Simulation summary

Formula, System, Theory, Remark, Result
"Si3N4 (amorphous, surface NH2: 4.3 nm⁻², surface NH: 4.3 nm⁻²)", "etch step (*N)3Si(NH2) + HF(g) → (*N)3SiF + NH3(g) (HF replacing NH2, with a neighbouring group of the surface as the proton's relay), at the Si that starts bonded to N at 1.73, N at 1.73, N at 1.79 and N at 1.79 Å, whose 1.73 Å bond breaks, 1.16 nm² cell", RPBE//r2SCAN+rVV10, "not checked against measurements; one patch of a glass that a learned potential made; one site of one small amorphous model; the surface is metastable, as it has a lower form", adsorption energy before reaction (negative if bound) -0.64 eV
unpassivated Si(111)-2×2 surface with silicon adatoms, "reaction GeH3SiH3(g) → GeH3* + SiH3* (dissociative adsorption; GeH3 goes to the Si adatom and SiH3 to the Si rest atom) at an adatom and the nearest rest atom (bare Si and bare Si), 1.54 nm² cell", rev-vdW-DF2//r2SCAN+rVV10, not checked against measurements, adsorption energy before reaction (negative if bound) -0.40 eV; reaction energy (from the separated reactants to the product) -1.98 eV
H-terminated Ge(100)-(2×1) with one H per dimer atom, "reaction Ge-H* + Ta(NMe2)5 → Ge-Ta(NMe2)4* + HNMe2 (ligand exchange on a hydrogen-ended surface), 1.28 nm² cell", HSE06-D3(BJ)//r2SCAN+rVV10, not checked against measurements, adsorption energy before reaction (negative if bound) -1.02 eV; reaction energy (from the separated reactants to the separated products) -0.98 eV
4H-SiC(000-1) surface terminated by one H on every topmost C atom, "etch step (*Si)3CH + O(g) → (*Si)3C• + OH(g) (O• taking H), 0.98 nm² cell", HSE06-D3(BJ)//r2SCAN+rVV10, "not checked against measurements; on the hexagonally stacked one of this polytype's two terraces; the gas has taken charge in one state, which semilocal DFT tends to put too low", adsorption energy before reaction (negative if bound) -0.11 eV
amorphous SiO2 with a surface OH density of 4.1 nm⁻², "etch step (*O)2SiF2 + H(g) → (*O)SiHF2 + *O• (H• breaking the Si-O back bond, from the Si side; once the site has reacted with 1 HF), at a site with one Si that starts bonded to F at 1.57, F at 1.58, O at 1.60 and O at 1.61 Å, whose 1.61 Å bond breaks, 1.45 nm² cell", rev-vdW-DF2//r2SCAN+rVV10, "not checked against measurements; one patch of a glass that a learned potential made; one site of one small amorphous model; the surface is metastable, as it has a lower form", "adsorption energy before reaction (negative if bound) -0.11 eV; reaction energy (from the separated reactants to the product, at the best site found) 1.38 eV"
"Y2O3(111) (bixbyite, Ia-3, clean surface)", "etch step CH3F(g) → CH3 (on 1 O) + F (on 3 Y) (CH3F breaking its C-F bond), 1.94 nm² cell", RPBE//r2SCAN+rVV10, not checked against measurements, adsorption energy before reaction (negative if bound) -0.26 eV; reaction energy (from the separated reactants to the product) -2.24 eV
clean GaAs(111)B-2×2, "reaction Sb(CH3)3(g) → Sb(CH3)2* + CH3* (dissociative adsorption) at two atoms of one trimer (bare As and bare As), 1.66 nm² cell", rev-vdW-DF2//r2SCAN+rVV10, not checked against measurements, "adsorption energy before reaction (negative if bound) -0.48 eV; reaction energy (from the separated reactants to the product, at the best site found) -0.51 eV"
hydroxylated α-Al2O3 (0001) with a bridging OH density of 15.3 nm⁻², "reaction O-H* + Ta(NtBu)(NMe2)3 → O-Ta(NtBu)(NMe2)2* + HNMe2 (first ligand exchange), 1.37 nm² cell", rev-vdW-DF2//r2SCAN+rVV10, not checked against measurements, "adsorption energy before reaction (negative if bound) -0.93 eV; reaction energy (from the separated reactants to the separated products, at the best site found) -1.73 eV; reaction energy (from the separated reactants to the adsorbed products, before desorption) -0.28 eV"
fluorinated m-ZrO2(-111) with 18.0 F/nm², "ligand transfer F* + AlCl(CH3)2 → Cl* + AlF(CH3)2, which hands Cl to a top Zr atom (originally bonded to 5 F and 3 O; already with 1 Cl in place of as many F), 1.33 nm² cell", RPBE//r2SCAN+rVV10, "not checked against measurements; the starting surface has a lower form; the surface is metastable, as it has a lower form", "adsorption energy before reaction (negative if bound) -0.04 eV; reaction energy (from the separated reactants to the adsorbed products, before desorption) 0.63 eV"
LiF(100) surface, "ligand transfer F* + GaCl3 → Cl* + GaFCl2, which hands Cl to a top Li atom (originally bonded to 5 F), 1.18 nm² cell", HSE06-D3(BJ)//r2SCAN+rVV10, not checked against measurements, "adsorption energy before reaction (negative if bound) -1.54 eV; reaction energy (from the separated reactants to the separated products, in the surface's lowest form found) 0.52 eV"
clean 2×1 surface of pseudomorphic Si0.5Ge0.5(001) with the Si in-plane lattice parameter (in-plane strain −2.0%), "reaction Si2H6(g) → Si2H5* + H* (dissociative adsorption; Si2H5 goes to the Ge atom and H to the Si atom) at the two atoms of one dimer (bare Si and bare Ge), 2.36 nm² cell", RPBE//r2SCAN+rVV10, not checked against measurements; one random arrangement of the alloy, adsorption energy before reaction (negative if bound) 0.09 eV; reaction energy (from the separated reactants to the product) -1.09 eV
H-covered InN(0001)-2×2 with N adatoms, "reaction B(C2H5)3(g) + H* → B(C2H5)2* + C2H6(g) (exchange with a surface group; the molecule's C atom bonds to the surface group's H atom, and the rest of the molecule stays on the surface) at a surface N adatom, 1.30 nm² cell", rev-vdW-DF2//r2SCAN+rVV10, not checked against measurements, "adsorption energy before reaction (negative if bound) -1.29 eV; reaction energy (from the separated reactants to the separated products) -1.35 eV; reaction energy (from the separated reactants to the adsorbed products, before desorption) -1.61 eV; desorption energy of the gaseous product 0.26 eV"
"hydroxylated β-Ga2O3(010), with 5.8 terminal OH and 5.8 bridging OH per nm²", "reaction OH* + MeOH → OMe* + H2O (surface group's replacement), 1.37 nm² cell", ωB97M-V//r2SCAN+rVV10, not checked against measurements, "adsorption energy before reaction (negative if bound) -1.03 eV; reaction energy (from the separated reactants to the separated products) -0.03 eV; reaction energy (from the separated reactants to the adsorbed products, before desorption) -0.60 eV; desorption energy of the gaseous product 0.57 eV"
GaF3(01-12) plus one GaF3 unit, "ligand transfer F* + Hhfac → hfac* + HF, which hands hfac to the added Ga atom (originally bonded to 6 F), 2.01 nm² cell", RPBE//r2SCAN+rVV10, not checked against measurements, "adsorption energy before reaction (negative if bound) 0.74 eV; reaction energy (from the separated reactants to the separated products, in the surface's lowest form found) 0.12 eV"
bare ZrN(100) surface, "etch step CHF3(g) → CHF2 (on 2 Zr) + F (on 1 Zr) (CHF3 breaking its C-F bond), 1.36 nm² cell", r2SCAN+rVV10, not checked against measurements; its electronic state is in doubt, adsorption energy before reaction (negative if bound) -0.49 eV; reaction energy (from the separated reactants to the product) -3.38 eV
"hydroxylated monoclinic HfO2(-111), with 2.3 terminal OH and 2.3 bridging OH per nm²", "reaction O-Co(C5H5)* + H2O → O-Co(OH)* + CpH (co-reactant's ligand exchange; following O-H* + CoCp2 → O-Co(C5H5)* + CpH; the grafted Co is bonded to two O of the surface), 1.31 nm² cell", ωB97M-V//r2SCAN+rVV10, not checked against measurements, "adsorption energy before reaction (negative if bound) -1.38 eV; reaction energy (from the separated reactants to the separated products) 0.23 eV; reaction energy (from the separated reactants to the adsorbed products, before desorption) -0.53 eV; desorption energy of the gaseous product 0.76 eV"
"GaN(0001), with three Cl for every four top Ga atoms", "ligand transfer Cl* + HCOOH → HCOO* + HCl, which hands HCOO to a top Ga atom (originally bonded to 3 N and 2 Cl), 1.05 nm² cell", r2SCAN+rVV10, not checked against measurements; the polar slab has an unscreened field, "adsorption energy before reaction (negative if bound) -0.80 eV; reaction energy (from the separated reactants to the separated products, in the surface's lowest form found) -0.67 eV"
"clean AlN(000-1) 2x2, Al adatom model", "reaction SiH2Cl2(g) → SiH2Cl* + Cl* (dissociative adsorption; SiH2Cl goes to the N rest atom and Cl to the Al adatom) at an adatom and the nearest rest atom (bare Al and bare N), 1.00 nm² cell", rev-vdW-DF2//r2SCAN+rVV10, not checked against measurements, adsorption energy before reaction (negative if bound) -1.06 eV; reaction energy (from the separated reactants to the product) -4.04 eV
"hydrogen-terminated diamond(111), one H atom per top C", "etch step (*C)3CH + I(g) → (*C)3C• + HI(g) (I• taking H), 0.88 nm² cell", HSE06-D3(BJ)//r2SCAN+rVV10, "not checked against measurements; its electronic state is in doubt; the gas has taken charge in one state, which semilocal DFT tends to put too low; without the halogen atom's spin-orbit coupling", adsorption energy before reaction (negative if bound) -0.54 eV
β-ZrF4(100) with one ZrF4 adunit, "ligand transfer F* + SiCl4 → Cl* + SiFCl3, which hands Cl to the added Zr atom (originally bonded to 6 F; already with 1 Cl in place of as many F), 1.54 nm² cell", RPBE//r2SCAN+rVV10, not checked against measurements, "adsorption energy before reaction (negative if bound) 0.73 eV; reaction energy (from the separated reactants to the separated products) 0.12 eV; reaction energy (from the separated reactants to the adsorbed products, before desorption) 0.41 eV; desorption energy of the gaseous product -0.30 eV; reaction energy (from the separated reactants to the separated products, in the surface's lowest form found) -0.07 eV"
"amorphous Si2N2O with 1.7 NH2, 3.4 OH and 3.4 NH per nm²", "etch step (*NH)2(*O)SiF + H2O(g) → (*NH)2SiF(OH) + *OH (H2O breaking the Si-O back bond), at the Si that starts bonded to F at 1.59, O at 1.64, N at 1.69 and N at 1.71 Å, whose 1.64 Å bond breaks, 1.18 nm² cell", RPBE//r2SCAN+rVV10, "not checked against measurements; one patch of a glass that a learned potential made; one site of one small amorphous model; the surface is metastable, as it has a lower form", adsorption energy before reaction (negative if bound) -0.06 eV
bare TiN(100) surface, "etch step CH3Cl(g) → CH3 (on 1 Ti) + Cl (on 1 Ti) (CH3Cl breaking its C-Cl bond), 1.16 nm² cell", r2SCAN+rVV10, not checked against measurements; its electronic state is in doubt, adsorption energy before reaction (negative if bound) -0.55 eV; reaction energy (from the separated reactants to the product) -2.25 eV
clean Ag(111), "reaction ZnEt2 → ZnEt* + Et* (dissociative adsorption), 1.15 nm² cell", r2SCAN+rVV10, not checked against measurements, adsorption energy before reaction (negative if bound) -0.99 eV; reaction energy (from the separated reactants to the product) -0.68 eV
α-AlF3(11-20) surface, "ligand transfer F* + SiCl4 → Cl* + SiFCl3, which hands Cl to a top Al atom (originally bonded to 5 F), 1.39 nm² cell", ωB97M-V//r2SCAN+rVV10, not checked against measurements, "adsorption energy before reaction (negative if bound) -0.76 eV; reaction energy (from the separated reactants to the separated products) -0.28 eV; reaction energy (from the separated reactants to the adsorbed products, before desorption) -0.85 eV; desorption energy of the gaseous product 0.57 eV"
hydroxylated hexagonal La2O3(0001) surface with 10.0 OH/nm², "reaction O-H* + Ta(NMe2)5 → O-Ta(NMe2)4* + HNMe2 (first ligand exchange), 1.20 nm² cell", rev-vdW-DF2//r2SCAN+rVV10, not checked against measurements, "adsorption energy before reaction (negative if bound) -0.90 eV; reaction energy (from the separated reactants to the separated products) -1.41 eV; reaction energy (from the separated reactants to the separated products, at the best site found) -1.46 eV; reaction energy (from the separated reactants to the adsorbed products, before desorption) -1.61 eV; desorption energy of the gaseous product 0.20 eV"